Computed values

Compound, Symmetry, System, Functional, Electronic density of states near the Fermi level (within about 0.4 eV) [states/eV per atom], DOS spin polarization near EF [%], Total spin moment ms of the cell [μ_B], Highest spin moment of any atom [μ_B]
intermetallic Co₅Ni₃, "I4̄m2, no. 119", "Zn_{Co} center (next to 6 Co and 6 Ni), 1 in every 20 substituted", vdW-DF2, 1.152, -56.53, 36.32, 1.614